Calculated properties

Within HISS, an N vacancy close to the SiO2/Al0.25Ga0.75N interface for the two polar orientations of Al0.25Ga0.75N (5.9 Å into the Al0.25Ga0.75N from interface 2, the N face, (000-1), of Al0.25Ga0.75N against SiO2, at a site bonded to 2 Al + 2 Ga) (remark: one site in one model; a metastable level in HSE06; not converged with the cell's size; an unsure charge correction; the same calculation in HSE06 missed its lab check) is found to have a Fermi level position above the Al0.25Ga0.75N VBM where the stable charge state changes between +3 and +2 of 1.49 eV and a Fermi level position above the Al0.25Ga0.75N VBM where the stable charge state changes between +2 and +1 of 1.52 eV.
Within TASK, an N vacancy near the interface of Al2O3 on Al0.25Ga0.75N(0001) (1.5 Å into the Al0.25Ga0.75N from interface 1, the Ga face, (0001), of Al0.25Ga0.75N against Al2O3) (remark: one site in one model; the defect moves or rebonds away from this site; includes a wider rearrangement of the stack; an unsure charge correction; the same calculation in HSE06 missed its lab check) is found to have a Fermi level position above the Al0.25Ga0.75N VBM where the stable charge state changes between +3 and +1 of 1.93 eV.
Within HSE06, a Si dangling bond (backed by three N) with added O near the interface of Si3N4 on the polar faces of Al0.25Ga0.75N (1.0 Å into the amorphous Si3N4 from interface 2, the N face, (000-1), of Al0.25Ga0.75N against Si3N4) (remark: one site in one model; a lower structure may be missing; the passivant also bonds to other atoms; its rebonding leaves an atom further out short of a bond; this method missed its lab check) is found to have a Fermi level position above the Al0.25Ga0.75N VBM where the stable charge state changes between +1 and -1 of 2.08 eV.